Calculated properties

Within r²SCAN+rVV10, the etch step COF2(g) → COF (on 1 Mg and 1 O) + F (on 2 Mg), with the surface's Mg-O parted (COF2 breaking its C-F bond) on MgO(100) (clean surface) (1.41 nm² cell) (remark: the saddle covers only a later part of the step; the saddle may be that of another motion; charges from the smooth valence density) is found to have a Bader charge of the reacting Mg atom at the transition state of 1.69 e, a Bader charge of the reacting O atom at the transition state of -1.42 e, a Bader charge of the reacting C atom at the transition state of 2.37 e and a Bader charge of the reacting F atom at the transition state of -0.89 e.